First-principles data

Pd3B (Pnma) by r²SCAN => product of λ and the phonons' mean square energy in r2SCAN 200 meV², logarithmic mean energy of the phonons that couple 17.4 meV
Hf6CO (P-31c) by r²SCAN => product of λ and the phonons' mean square energy in r2SCAN 98 meV², logarithmic mean energy of the phonons that couple in r2SCAN 16.4 meV, thermodynamic critical field at 0 K 0 mT
Nd2Zn6Ge3 (P-62m) by r²SCAN => product of λ and the phonons' mean square energy in r2SCAN 53 meV², logarithmic mean energy of the phonons that couple in r2SCAN 12.8 meV